DFT results

rock-salt AlSb
functional: PBE
DOS within ~0.2 eV of E_F: 0.585 states/eV per atom
mean Fermi speed: 8.764 10⁵ m/s
total energy per atom referenced to the zinc-blende (B3) structure: 215.8 meV per atom